Ca16N8SeF7 in P-1, no. 2 was studied in DFT-HSE06 (remark: the magnetic order is undecided), where its largest atomic moment equals 0.40 μB, its magnetisation equals 0.02 T and its lead of parallel spins over the best other order equals 0.0 meV per magnetic atom.